According to LAK, Ti₂GeO₆ in C2 (remark: doubtful) has an effective mass of electrons of 2.00 m_0.
At the r²SCAN level, V(Ca)⁰ in a sheet of Ca₂CuO₂Br₂ (28-atom supercell, referenced to the pure elements) shows a defect formation enthalpy ΔH_f of 6.6 eV.